First-principles data

r2SCAN predicts that a C dangling bond (backed by three C, a C on a Si site of the top layer) with added S near the interface of SiO2 on the polar faces of 4H-SiC (model 4) (1.1 Å into the 4H-SiC from interface 1, the Si face, (0001), of 4H-SiC against SiO2) (remark: one site in one model; one charge is only metastable; a lower structure may be missing; a nearby site is lower; a lower state of another sort isn't counted; its depth differs with its charge; the same calculation in HSE06 missed its lab check) has a defect level (+1/0) above EV of 4H-SiC of -0.10 eV.